When the (11-20) surface plane of cadmium sulfide (R3m) (thickness t = 4.1 Å) is calculated with PET-OMat-S (machine-learned potential), the surface energy γ is 0.28 J/m2.